{"formula": "Zn₃InAlO₆", "sg": "R3m", "case": "ε_biax = +1% in the (0001) plane", "xc": "HSEsol", "calculated minimum direct band gap [eV]": 2.979}
{"formula": "ordered Hf₀.₅Ti₀.₅OS", "sg": "Cmmm", "case": "at a pressure of 16 GPa", "xc": "PET-OMat-S (machine-learned potential)", "atomic volume [Å³/atom]": 14.3}